Computed values

- InGa2BAs4 (space group Cm): r²SCAN calculated band gap 0.21 eV
- In₂CF₂ (space group P3̄m1): r2SCAN0 calculated band gap 1.51 eV
- ordered Mg₀.₂Hg₀.₂Zn₀.₆S (space group R3m): r2SCANh calculated band gap 2.00 eV
- ZrPt2S3Se3 (space group P3m1): HSE06+D3(BJ) (remark: doubtful: the gap is so narrow that the bands may be crossed or inverted) calculated band gap 0.08 eV